orthorhombic CuInSnO4 in Pmc2_1, at 10 GPa / MACE-MPA-0 (machine-learned potential) / volume per atom: 11.5 Å³/atom